First-principles data

We ran LDA on Ba2SrCaSe4 (space group No. 65) and found that its m_h* (harmonic average over directions) is 0.401 m_e, its G_Hill is 27.53 GPa, its isotropic Young's modulus in the Voigt–Reuss–Hill (VRH) scheme is 69.28 GPa, its maximum phonon frequency at Γ (simulation cell) is 176.4 cm-1, its Poisson's ratio ν_H in the Hill approximation is 0.258 and its polycrystalline longitudinal sound velocity is 4.165 km s⁻¹.
We ran GGA-PBEsol on SrGaTaO5 (space group No. 15) and found that its m_h* (harmonic average over directions) is 2.490 m_e, its G_Hill is 49.63 GPa, its isotropic Young's modulus in the Voigt–Reuss–Hill (VRH) scheme is 129.8 GPa, its Poisson's ratio ν_H in the Hill approximation is 0.307 and its polycrystalline longitudinal sound velocity is 5.282 km s⁻¹.
When Bi2Te2O7 (space group C2/m) is calculated with r2SCAN+rVV10 (remark: doubtful), the m_h* (harmonic average over directions) is 1.595 m_e.
We ran GGA-PBEsol on Cs3CuF6 (space group No. 2) (remark: doubtful) and found that its m_h* (harmonic average over directions) is 1.934 m_e.
When Pb4SSeTe2 (space group R3m) is calculated with r²SCAN, the m_h* (harmonic average over directions) is 0.145 m_e.
We ran r²SCAN on ScY2Ga2N5 (space group No. 160) (remark: doubtful) and found that its m_h* (harmonic average over directions) is 4.921 m_e.
We ran GGA-PBEsol on Na2InBiIBr5 (space group No. 1) and found that its m_h* (harmonic average over directions) is 0.621 m_e, its G_Hill is 4.76 GPa, its isotropic Young's modulus in the Voigt–Reuss–Hill (VRH) scheme is 13.01 GPa, its Poisson's ratio ν_H in the Hill approximation is 0.365 and its polycrystalline longitudinal sound velocity is 2.283 km s⁻¹.
When AlWN3 (space group No. 11) is calculated with rev-vdW-DF2 (remark: doubtful), the m_h* (harmonic average over directions) is 1.104 m_e.